At the r²SCAN level, GeNiO6Te in P42nm shows a density of 6.40 g/cm³, an energy above competing phases of -6 meV/atom and a cohesive energy of 4.45 eV/atom.

According to r²SCAN+rVV10, CuTi2 in I4/mmm has a density of 5.85 g/cm³, an energy above competing phases of -20 meV/atom, a cohesive energy of 4.77 eV/atom and a states at Fermi level of 0.44 per eV per atom.

At the r²SCAN level, Ge2Te3 in P-31m shows a density of 5.69 g/cm³, an energy above competing phases of 25 meV/atom, a cohesive energy of 2.95 eV/atom and a states at Fermi level of 0.42 per eV per atom.

At the r²SCAN level, Mn8Si in Fmm2 shows a density of 6.39 g/cm³, an energy above competing phases of 52 meV/atom, a cohesive energy of 3.46 eV/atom and a states at Fermi level of 0.65 per eV per atom.

According to revTPSS, C4NbZr3 in R-3m has a density of 6.91 g/cm³ and a states at Fermi level of 0.27 per eV per atom.

According to r²SCAN, AlBCu2Se4 in I-4 has a density of 5.20 g/cm³, an energy above competing phases of 35 meV/atom and a cohesive energy of 3.92 eV/atom.

At the r²SCAN level, Mg2CdSe3 in Cc shows a density of 4.07 g/cm³, an energy above competing phases of 4 meV/atom and a cohesive energy of 3.24 eV/atom.

According to r²SCAN+D4, Bi7HgGe8Te20 in P3m1 (no spin) has a density of 7.07 g/cm³ and a states at Fermi level of 0.373 per eV per atom.

At the r²SCAN level, CSb3Zr5 in P63/mcm shows a density of 7.70 g/cm³, an energy above competing phases of -11 meV/atom, a cohesive energy of 5.74 eV/atom and a states at Fermi level of 0.69 per eV per atom.

According to r²SCAN, C3NTi4 in R-3m has a density of 5.03 g/cm³, an energy above competing phases of 6 meV/atom, a cohesive energy of 7.04 eV/atom and a states at Fermi level of 0.18 per eV per atom.

At the r²SCAN level, AlGe3Ru4 in R3 shows a density of 9.58 g/cm³, an energy above competing phases of 36 meV/atom, a cohesive energy of 5.41 eV/atom and a states at Fermi level of 0.35 per eV per atom.

At the r²SCAN level, CrMoO4 in Cmmm shows a density of 5.65 g/cm³, an energy above competing phases of 17 meV/atom and a cohesive energy of 5.66 eV/atom.

At the r²SCAN level, Cu5Lu in F-43m shows a density of 9.94 g/cm³, an energy above competing phases of 0 meV/atom, a cohesive energy of 4.14 eV/atom and a states at Fermi level of 0.55 per eV per atom.

According to optB86b-vdW, LaOSbSe2 in P21/m has a density of 5.92 g/cm³ and an energy above competing phases of -13 meV/atom.

According to r²SCAN, Ta3Mo2 in R-3m has a density of 14.41 g/cm³, an energy above competing phases of -1 meV/atom, a cohesive energy of 7.20 eV/atom and a states at Fermi level of 0.74 per eV per atom.

At the r²SCAN level, AsGePZn in Cc shows a density of 4.79 g/cm³, an energy above competing phases of 3 meV/atom and a cohesive energy of 3.16 eV/atom.